Simulation summary

| crystal | case | functional | remark | share of the conduction band minimum on layer 2 from the bottom [%] | share of the conduction band minimum on layer 3 from the bottom [%] |
|---|---|---|---|---|---|
| stack of MoS2, WS2 and WS2 (bottom to top) in AbA CaC BcB stacking | stacking listed bottom to top, anions in uppercase, layers strained to a common in-plane lattice constant | rev-vdW-DF2 with spin-orbit coupling | not checked against measurements | 40 | 29 |
| 3-layer stack of α-In2Se3 (fourfold side down) in AbBcA CbBaC AbBcA stacking | atomic planes listed from the bottom, A/B/C for anions and a/b/c for cations | r²SCAN+rVV10 | not checked against measurements; rough, as the gap is nearly or fully closed | 0.00 | 100 |
| WSe2(bottom)/MoSe2(middle)/WSe2(top) trilayer in AbA CaC AcA registry | stacking listed bottom to top, anions in uppercase, layers strained to a common in-plane lattice constant | rev-vdW-DF2 with spin-orbit coupling | not checked against measurements | 65 | 22 |